Calculated properties

r2SCAN+rVV10 run on TiO2(100) [P42/mnm] on a tetragonal SnO2(101) substrate finished: work of separation = 2.57 J/m², shortest distance across = 2.00 Å, interface dipole = 0.213 eV
r2SCAN+rVV10 run on Fm-3m BaF2(111) on P-1 HfZrO4(001) [baddeleyite (001)] finished: work of separation = 1.27 J/m², shortest distance across = 2.15 Å, interface dipole = -2.38 eV
r2SCAN+rVV10 run on trigonal NiTe2(0001) on an orthorhombic CaAg(001) substrate finished: work of separation = 1.54 J/m², shortest distance across = 2.73 Å, contact potential = 1.48 eV
r2SCAN+rVV10 run on C49 ZrSi2(001) on a zircon-type ZrSiO4(110) substrate (remark: this method failed a lab check: work of separation) finished: work of separation = 0.981 J/m²
r2SCAN+rVV10 run on tetragonal Sr2TiO4(001) on an orthorhombic BaZnOS(010) substrate finished: work of separation = 0.425 J/m², shortest distance across = 2.92 Å, interface dipole = -0.568 eV
r2SCAN+rVV10 run on antifluorite Be2C(111) on a rhombohedral RbLuS2(0001) substrate finished: work of separation = 0.201 J/m², shortest distance across = 3.36 Å, interface dipole = 0.419 eV
r2SCAN+rVV10 run on P42/mnm MoO2(101) on P63/mmc Ti3Al(0001) finished: work of separation = 5.16 J/m², shortest distance across = 1.91 Å
r2SCAN+rVV10 run on orthorhombic CuTe(001) on a L12 NbRh3(100) substrate finished: work of separation = 1.88 J/m², shortest distance across = 2.52 Å, contact potential = -0.262 eV
r2SCAN+rVV10 run on hexagonal Hf(10-10) on a cubic MgPd(110) substrate finished: work of separation = 3.01 J/m², shortest distance across = 2.58 Å, contact potential = -0.218 eV
r2SCAN+rVV10 run on Fm-3m Pt(111) on Pm-3m ScAl3(111) finished: work of separation = 4.67 J/m², shortest distance across = 2.36 Å, contact potential = 1.49 eV
r2SCAN+rVV10 run on Fm-3m KCl(100) on I41/amd YPO4(110), fit 2 finished: work of separation = 0.394 J/m², shortest distance across = 2.54 Å, interface dipole = -1.59 eV
r2SCAN+rVV10 run on tetragonal Sn(110) on a rhombohedral NaScO2(0001) substrate (remark: this method failed a lab check: work of separation) finished: work of separation = 0.377 J/m²